Within rev-vdW-DF2, an isolated In atom adsorbed on the basal plane of single-layer 1T-ZrS<sub>2</sub> (remark: the same calculation in r2SCAN+rVV10 missed its lab check on metal adatoms) is found to have an adsorption energy relative to the free atom (negative = bound) of -2.552 eV.
Within rev-vdW-DF2, an adsorbed P monomer on the clean (001) surface of beta-Mo<sub>2</sub>N (remark: not checked against measurements) is found to have an adsorption energy relative to the free atom (negative = bound) of -5.794 eV.
Within r2SCAN+rVV10, a lone Fe adatom on the bare (001) facet of tetragonal W<sub>2</sub>N (isotypic with β-Mo<sub>2</sub>N) (remark: this method missed its lab check on metal adatoms; the adatom is only metastable, as it can enter the surface; the adatom is metastable, as it's lower once it enters or rearranges the surface; the slab's magnetism may be an artefact; the surface is metastable, as it has a lower form) is found to have an adsorption energy relative to the free atom (negative = bound) of -4.295 eV.
Within DFT (PBEsol), one Fe atom adsorbed on Si(111) with each topmost Si atom capped by a single Cl (remark: the same calculation in r2SCAN+rVV10 missed its lab check on metal adatoms; the adatom is metastable, as it's lower once it enters or rearranges the surface) is found to have an adsorption energy relative to the free atom (negative = bound) of -3.878 eV.
Within r2SCAN+rVV10, a single Ru adatom on Ag(111) with both in-plane lattice constants reduced by 3% (remark: this method missed its lab check on metal adatoms) is found to have an adsorption energy relative to the free atom (negative = bound) of -2.543 eV.
Within DFT (PBEsol), an isolated Co adatom on Mo(110) with 25% Ag in the top layer (remark: the same calculation in r2SCAN+rVV10 missed its lab check on metal adatoms; functionals disagree on its spin; the added element's arrangement is assumed) is found to have an adsorption energy relative to the free atom (negative = bound) of -5.223 eV.
a single Si adatom on Au(100) was studied in RPBE (remark: not checked against measurements), where its adsorption energy relative to the free atom (negative = bound) equals -4.496 eV.
Within HSE06+D3(BJ)//r2SCAN+rVV10, a single Ge adatom on Ge(100)-(2×1), with one H on each dimer atom (remark: not checked against measurements) is found to have an adsorption energy relative to the free atom (negative = bound) of -2.733 eV.
a single Cl adatom on bare rutile TiO2(110) was studied in HSE06+D3(BJ)//r2SCAN+rVV10 (remark: not checked against measurements; the program warned about an electronic state; may depend on the cell and k-mesh; depends on the slab's thickness), where its adsorption energy relative to the free atom (negative = bound) equals -0.097 eV.
Within r2SCAN+rVV10, a single Sb adatom on the Ru(10-10) surface (remark: not checked against measurements; the slab's magnetism may be an artefact) is found to have an adsorption energy relative to the free atom (negative = bound) of -5.315 eV.
Within DFT (PBEsol), a single Pd adatom on the Zn(0001) surface (remark: the same calculation in r2SCAN+rVV10 missed its lab check on metal adatoms) is found to have an adsorption energy relative to the free atom (negative = bound) of -3.456 eV.
Within DFT (PBEsol), a single Ni adatom on Rh(111) under 3% of biaxial tension (remark: the same calculation in r2SCAN+rVV10 missed its lab check on metal adatoms) is found to have an adsorption energy relative to the free atom (negative = bound) of -4.415 eV.
an isolated W adatom on Cu(111) with 25% Ir in the top layer was studied in r2SCAN+rVV10 (remark: this method missed its lab check on metal adatoms; the adatom is metastable, as it's lower once it enters or rearranges the surface; the added element's arrangement is assumed), where its adsorption energy relative to the free atom (negative = bound) equals -4.599 eV.
an isolated Ga atom adsorbed on the basal plane of single-layer 1T-SnS<sub>2</sub> was studied in r2SCAN+rVV10 (remark: this method missed its lab check on metal adatoms; may depend on the cell and k-mesh), where its adsorption energy relative to the free atom (negative = bound) equals -2.329 eV.
Within DFT (PBEsol), a single Mg adatom on the Al(111) surface (remark: the same calculation in r2SCAN+rVV10 missed its lab check on metal adatoms) is found to have an adsorption energy relative to the free atom (negative = bound) of -1.203 eV.
a single O adatom on the Os(0001) surface was studied in r2SCAN+rVV10 (remark: not checked against measurements), where its adsorption energy relative to the free atom (negative = bound) equals -5.798 eV.
an isolated Ni adatom on single-layer WS<sub>2</sub> was studied in rev-vdW-DF2 (remark: the same calculation in r2SCAN+rVV10 missed its lab check on metal adatoms; the program warned about an electronic state), where its adsorption energy relative to the free atom (negative = bound) equals -3.171 eV.
a single S atom adsorbed on monolayer hexagonal BN was studied in DFT (PBEsol) (remark: not checked against measurements), where its adsorption energy relative to the free atom (negative = bound) equals -1.168 eV.
a single Ag adatom on bare α-quartz SiO2(0001), closed by siloxane bridges was studied in rev-vdW-DF2 (remark: the same calculation in r2SCAN+rVV10 missed its lab check on metal adatoms), where its adsorption energy relative to the free atom (negative = bound) equals -0.139 eV.
Within r2SCAN+rVV10, a single Zn adatom on θ-TaN(0001) carrying a complete NH layer on the next N sites (remark: this method missed its lab check on metal adatoms; the program warned about an electronic state; the slab's magnetism may be an artefact; an idealized termination) is found to have an adsorption energy relative to the free atom (negative = bound) of -0.219 eV.
Within r2SCAN+rVV10, a single Pd adatom on the W(100) surface (remark: this method missed its lab check on metal adatoms; the program warned about an electronic state; the slab's magnetism may be an artefact) is found to have an adsorption energy relative to the free atom (negative = bound) of -5.290 eV.
Within DFT (PBEsol), a single Ag adatom on Ti(0001) under 3% of biaxial compression (remark: the same calculation in r2SCAN+rVV10 missed its lab check on metal adatoms; a lower site may have been missed; the program warned about an electronic state; the clean slab's structure differs between functionals) is found to have an adsorption energy relative to the free atom (negative = bound) of -3.386 eV.
Within RPBE, a single Bi adatom on the Nb(110) surface (remark: the same calculation in r2SCAN+rVV10 missed its lab check on metal adatoms) is found to have an adsorption energy relative to the free atom (negative = bound) of -3.483 eV.
Zr/GaN(10-10) (single adatom, bare surface) was studied in HSE06+D3(BJ)//r2SCAN+rVV10 (remark: the same calculation in r2SCAN+rVV10 missed its lab check on metal adatoms; the adatom is metastable, as it's lower once it enters or rearranges the surface), where its adsorption energy relative to the free atom (negative = bound) equals -5.579 eV.